First-principles data

formula; space group; theory; calculated VBM–CBM gap [eV]
orthorhombic FeHfRuSi; Imm2, orthorhombic; HISS; 2.1